Simulation summary

- Rh4AuZn5 in P4/mmm: DFT (r2SCAN) permittivity at 633 nm (ε1) -4.0, permittivity at 633 nm (ε2) 18
- TmRh2Ge2 in I4/mmm: DFT (r2SCAN) permittivity at 633 nm (ε1) -0.78, permittivity at 633 nm (ε2) 16
- Ni2Si in Cmcm: DFT (r2SCAN) permittivity at 633 nm (ε1) -6.8, permittivity at 633 nm (ε2) 19
- TbPdAs in Pnma: DFT (r2SCAN) permittivity at 633 nm (ε1) 14, permittivity at 633 nm (ε2) 18